Simulation summary

| formula | symmetry | case | theory | remark | result |
|---|---|---|---|---|---|
| orthorhombic PbZrO₃ | - | gold interstitial | DD-RSH-CAM | this charge state isn't settled | shortest Au–O bond length, q = +5 1.97 Å; shortest Au–O bond length, q = +4 1.97 Å; shortest Au–O bond length, q = +3 1.98 Å; shortest Au–O bond length, q = +1 2.05 Å; shortest Au–O bond length, q = -1 2.54 Å; shortest Au–Pb bond length, q = -3 2.63 Å |
| ferroelectric LiTaO3 | R3c | Au on Ta's site | r²SCAN | - | shortest Au–O bond length, q = 0 2.00 Å; Au displacement from the ideal lattice site, charge state 0 0.12 Å; shortest Au–O bond length, q = -1 2.01 Å; Au displacement from the ideal lattice site, charge state -1 0.09 Å; shortest Au–O bond length, q = -3 2.10 Å; Au displacement from the ideal lattice site, charge state -3 0.03 Å |
| Pb₂ZrTiO₆ | R3m | gold atom occupying a zirconium lattice site | r²SCAN | - | shortest Au–O bond length, q = +1 1.98 Å; Au displacement from the ideal lattice site, charge state +1 0.24 Å; shortest Au–O bond length, q = -2 1.97 Å; Au displacement from the ideal lattice site, charge state -2 1.03 Å; shortest Au–O bond length, q = -3 1.97 Å; Au displacement from the ideal lattice site, charge state -3 1.13 Å |
| α-Ga2O3 | R-3c | interstitial Au | DD-RSH-CAM | the guest may have taken a host atom's site; this charge state isn't settled | shortest Au–O bond length, q = +5 1.95 Å; shortest Au–O bond length, q = +4 1.98 Å; shortest Au–O bond length, q = +3 2.07 Å; shortest Au–O bond length, q = +2 2.06 Å |
| WO3 | P21/c | Au on W's site | r²SCAN | this charge state isn't settled | shortest Au–O bond length, q = +1 1.93 Å; Au displacement from the ideal lattice site, charge state +1 0.76 Å |
| hafnon (HfSiO₄) | - | gold atom occupying a silicon lattice site | r²SCAN | - | shortest Au–O bond length, q = -2 1.92 Å; Au displacement from the ideal lattice site, charge state -2 0.73 Å; shortest Au–O bond length, q = -3 1.94 Å; Au displacement from the ideal lattice site, charge state -3 0.91 Å |